DFT results

Crystal & Space group & Theory & Result \\
\hline
Hf-Rh-Ir-Cu compound HfRhIrCu & Pmmm & r2SCAN meta-GGA & electric field gradient V$_{zz}$ at Cu -2.23 ×10²¹ V/m²; EFG asymmetry parameter η at the Cu site 0.08; Cu quadrupolar coupling constant C$_{Q}$ (absolute value) 11.9 MHz; highest-frequency Cu NQR line 5.93 MHz \\
sodium plutonium tungsten oxide (NaPuW$_{2}$O$_{8}$) & I-4 & r2SCAN meta-GGA & B/G ratio 2.59; longitudinal sound velocity 3.81 km s⁻¹; shear sound velocity 1.92 km s⁻¹; average acoustic velocity 2.15 km s⁻¹; Debye temperature θ$_{D}$ 271 K; minimum lattice thermal conductivity 0.76 W m-1 K-1 \\
Fr2RuCl6 & Fm-3m & r²SCAN+rVV10 shifted to the HSE06 gap & long-wavelength refractive index 1.98; electronic contribution to the dielectric constant 3.91; real part of the complex refractive index at 589 nm 1.47; direct optical absorption onset E$_{onset}$ at 1 μm⁻¹ 1.84 eV; computed energy difference ΔE (absorption onset minus band gap) 0.02 eV; direct optical absorption onset E$_{onset}$ at 10 μm⁻¹ 1.85 eV \\
BaPt5Sn3 & Cmcm & r2SCAN meta-GGA & reflectance (λ = 450 nm) 49 %; reflectance (λ = 550 nm) 54 %; reflectance (λ = 633 nm) 54 %; reflectance (λ = 650 nm) 54 % \\